Simulation summary

Pd2InGa (space group No. 225) | SevenNet-0 (machine-learned potential) | atomic volume 16.7 Å^3/atom
NaLiCdO2 (space group No. 156), -1.5% biaxial strain in the (11-20) plane | DFT-PBEsol | lowest zone-center optical phonon frequency (negative if imaginary) 119.7 1/cm
Nb7Mo (space group No. 139) | DFT-PBEsol | theoretical band gap Eg 0.00 eV
Cs4TlCl5 (space group I4), +2.4% uniaxial strain along [100] | DFT-HSE06 | theoretical band gap Eg 5.25 eV
ScAlN2 (space group No. 10) | DFT-HSE06 | theoretical lowest direct band-gap energy E_dir 1.900 eV
MgZnO2 (space group P3m1) | DFT-r2SCAN | crystallographic density Dx 4.273 g/cc | mean NN distance 1.972 Å | cell length a 3.262 Å | unit cell dimension c 5.130 Å | closest interatomic contact involving zinc 1.982 Å
PtB (space group I41/amd), on the lattice of NiB | DFT-PBEsol | phonon-limited basal-plane resistivity at 300 K 11.39 uOhm cm | phonon-limited resistivity along the c axis at 300 K 28.59 uOhm cm | EPC constant λ 0.479 | electron MFP at 300 K 7.907 nm
Pb6CdSe7 (space group No. 139) | DFT-r2SCAN | enthalpy of formation -0.67 eV per atom